First-principles data

r2SCAN+U predicts that thallium neptunium bromide (TlNp2Br8) (space group P-1) has a local magnetic moment on Np of 3.45 μ_B.
r2SCAN predicts that ordered SrSn0.5Ge1.5 (space group Pnma) has a closest Ge–Ge contact distance of 2.52 angstrom, a nearest-neighbour bond length d(Sn–Ge) of 2.76 angstrom and a nearest-neighbour bond length d(Sr–Ge) of 3.25 angstrom.
r2SCAN predicts that sodium copper platinum oxide (Na4CuPt3O8) (space group C2/m) has a mean atomic volume of 11.8 A^3/atom.
r2SCAN gives Rb2Na(CO3)2 (space group R-3m) a Rb 4p orbital occupancy per atom of 6.0, a Rb 4p-band center vs. EF (occupied states) of -9.29 eV, a C 2p orbital occupancy per atom of 1.4, a C 2p-band center vs. EF (occupied states) of -5.95 eV, an O 2p orbital occupancy per atom of 4.8 and an O 2p-band center vs. EF (occupied states) of -3.17 eV.
r2SCAN gives silver copper gold fluoride (Ag2CuAuF6) (space group P-1) a single-crystal elastic constant C11 of 95.2 GPa, a single-crystal elastic constant C12 of 48.1 GPa, a single-crystal elastic constant C13 of 71.4 GPa, a single-crystal elastic constant C22 of 58.9 GPa, a single-crystal elastic constant C23 of 40.8 GPa and a single-crystal elastic constant C33 of 81.6 GPa.
r2SCAN gives Sr2YAsO6 (space group R-3) an O 2p orbital occupancy per atom of 5.1 and a barycentre of the filled part of the O 2p band referenced to the valence band edge Ev of -1.99 eV.
r2SCAN gives La2S6O21 (space group P-1) a calculated min. direct gap of 5.06 eV.
r2SCAN gives intermetallic Sc6InGa5 (space group Immm) a lightness (L*) of 80, an a* of 1, a CIE b* of 1 and a C* of 1.
r2SCAN predicts that Y3Pd2 (space group P4/mbm) has a formation enthalpy of -0.72 eV per atom.
r2SCAN+rVV10 gives Bi2SnS4 (space group C2/m) a mean atomic volume of 25.5 A^3/atom.
r2SCAN predicts that La2MgNi16 (space group R3m) has a log-log slope of magnetic moment versus volume of 1.46 and a bulk modulus of elasticity of 150 GPa.
r2SCAN predicts that NaLiTeS3 (space group P21/m) has an absolute value of eQV_zz/h at the lithium nucleus of 0.065 MHz, a highest-frequency Li NQR line of 0.034 MHz, an EFG tensor eigenvalue Vzz for Te of -3.24 ×10²¹ V/m² and a η of the EFG at Te of 0.39.
r2SCAN+U predicts that barium lanthanum manganese oxide (BaLa3Mn4O12) (space group Im-3m) has a highest-frequency O NQR line of 1.37 MHz.
r2SCAN gives scandium molybdenum sulfide (ScMo6S8) (space group P1) a Sc 3d orbital occupancy per atom of 1.6, a Mo 4d orbital occupancy per atom of 5.2, a Mo 4d-band center vs. EF (occupied states) of -2.64 eV, a S 3p orbital occupancy per atom of 4.5 and a S 3p-band center vs. EF (occupied states) of -3.94 eV.
r2SCAN shifted to the HSE06 gap predicts that Tm5(BO3)2F9 (space group C2/c) has a refractive index at 589 nm nearly normal to the bc plane of 1.66, a n (λ = 589 nm, E at 3° to c) of 1.69 and a refractive index for 589 nm light polarised parallel to the b-axis of 1.69.
r2SCAN shifted to the HSE06 gap gives simonite (TlHgAs3S6) a refractive index for 589 nm light polarised parallel to the b-axis of 2.65, a refractive index along a* (λ = 589 nm) of 2.73 and a refractive index along the c axis at 589 nm of 2.94.
r2SCAN gives strontium aluminum germanide (Sr2Al7Ge) (space group P4mm) an ε2^inter(0.5 eV) of 35, an ε2^inter(0.75 eV) of 20, an ε2^inter(1 eV) of 21, an ε2^inter(1.25 eV) of 23, an ε2^inter(1.5 eV) of 24 and an ε2^inter(2 eV) of 29.
r2SCAN gives intermetallic YMg2AgAu4 (space group R-3m) a reflectivity at 450 nm of 57 %, a reflectivity at 550 nm of 64 %, a reflectivity at 633 nm of 73 % and a reflectivity at 650 nm of 74 %.
r2SCAN predicts that BaY4Zn5 (space group P4/mmm) has a mean atomic volume of 24.4 A^3/atom.
r2SCAN+rVV10 gives ordered Ba1.5Sr0.5Cu (space group C2/m) a Ba 5p orbital occupancy per atom of 6.0, a Ba 5p-band center vs. EF (occupied states) of -14.48 eV, a Cu 3d orbital occupancy per atom of 9.9 and a Cu 3d-band center vs. EF (occupied states) of -3.02 eV.
r2SCAN gives intermetallic TaPd4Au3 (space group C2/m) a ratio of absorption cross-section to particle volume for a small sphere suspended in water at wavelengths of 400 to 700 nm of 10 μm²/μm³ and a ratio of absorption cross-section to particle volume for a small sphere suspended in water at wavelengths of 700 to 1350 nm of 4.3 μm²/μm³.
r2SCAN+rVV10 predicts that lithium barium titanium selenide (Li2BaTiSe4) (space group I-42m) has a me* in the ab plane of 3.0 m_e and a conduction-band effective mass along c of 2.2 m_e.
r2SCAN+U gives PbFeNpO6 (space group P-31c) a magnitude of the Fe spin magnetic moment with spin-orbit coupling of 3.96 μ_B.
r2SCAN gives intermetallic Fe5Co (space group C2/m) a single-crystal elastic constant C46 of 7.9 GPa.
r2SCAN gives intermetallic TiPd4Sn (space group C2/m) a Sn 5p orbital occupancy per atom of 2.8 and a Sn 5p-band center vs. EF (occupied states) of -3.85 eV.
r2SCAN predicts that tetragonal Cu2S has a mean Bader charge on copper atoms of 0.42 e and a mean Bader charge on sulfur atoms of -0.85 e.
r2SCAN gives intermetallic Sr2Ag3Sn6 (space group P-62m) a density of states at the Fermi level with spin-orbit coupling of 0.36 per eV per atom.
r2SCAN predicts that ordered Mg0.25Zn0.75WO4 (space group P2) has a slope of Eg versus pressure of 4.3 meV/GPa, a calculated volume deformation potential of the band gap aV of -0.66 eV and a bulk modulus of elasticity of 156 GPa.
r2SCAN predicts that intermetallic Y2Zn5Ga (space group Cmcm) has a mean Bader charge on yttrium atoms of 1.66 e, a mean Bader charge on zinc atoms of -0.46 e and a mean Bader charge on gallium atoms of -1.04 e.
r2SCAN predicts that intermetallic Zr2Ag3Au2 (space group Cmmm) has a ratio of absorption cross-section to particle volume for a small sphere suspended in water at wavelengths of 400 to 700 nm of 20 μm²/μm³ and a ratio of absorption cross-section to particle volume for a small sphere suspended in water at wavelengths of 700 to 1350 nm of 4.5 μm²/μm³.
r2SCAN predicts that intermetallic MgInSn2 (space group P4/mmm) has an unscreened free-electron (Drude) plasma energy of 9.06 eV, a lowest principal unscreened plasma frequency of 8.13 eV, an energy of the lowest plasmon mode of 12.43 eV, a Q_LSP (−ε′/ε″) at 633 nm of 1.5, an αs (opaque sample) of 14 % and a visible light transmittance of a 10 nm film of 13 %.
r2SCAN+U predicts that sodium iron oxide (Na7Fe3O8) (space group P-1) has a formation enthalpy of -1.72 eV per atom.